DFT results

monoclinic InBi2S4F (space group C2/m, No. 12) by DFT-r2SCAN (remark: elastically unstable) -> elastic modulus c44 -9.2 GPa, elastic modulus c55 19.7 GPa, elastic modulus c66 14.3 GPa, elastic modulus c15 21.3 GPa, elastic modulus c25 1.3 GPa, elastic modulus c35 13.5 GPa
Hf2Nb3Si4 (space group P21/c) by DFT-r2SCAN -> elastic modulus c44 112 GPa, elastic modulus c55 109 GPa, elastic modulus c66 135 GPa, elastic modulus c15 5.6 GPa, elastic modulus c25 0.0 GPa, elastic modulus c35 -2.9 GPa
olivine-type ScLiSiO4 by DFT-r2SCAN -> elastic modulus c44 56.8 GPa, elastic modulus c55 67.9 GPa, elastic modulus c66 70.5 GPa
X2-Lu2SiO5 (space group C2/c) by DFT-r2SCAN -> elastic modulus c44 66.6 GPa, elastic modulus c55 86.2 GPa, elastic modulus c66 56.3 GPa, elastic modulus c15 -14.5 GPa, elastic modulus c25 -2.2 GPa, elastic modulus c35 23.7 GPa
monoclinic TlCuSeO5H (space group P21/m, No. 11) by DFT-r2SCAN -> elastic modulus c46 0.9 GPa
Sc6ZnP2S3 (space group C2/m) by DFT-r2SCAN -> elastic modulus c11 204 GPa, elastic modulus c12 34.3 GPa, elastic modulus c13 42.3 GPa, elastic modulus c22 178 GPa, elastic modulus c23 79.2 GPa, elastic modulus c33 162 GPa
Rh (space group R-3m) by DFT-r2SCAN -> elastic modulus c11 490 GPa, elastic modulus c12 175 GPa, elastic modulus c13 178 GPa, elastic modulus c33 496 GPa, elastic modulus c44 94.3 GPa, elastic modulus c14 1.7 GPa
monoclinic Zn2Pt2Mg3 (space group C2/m, No. 12) by DFT-r2SCAN (remark: elastically unstable) -> elastic modulus c44 29.5 GPa, elastic modulus c55 29.8 GPa, elastic modulus c66 55.1 GPa, elastic modulus c15 -40.7 GPa, elastic modulus c25 42.1 GPa, elastic modulus c35 -0.1 GPa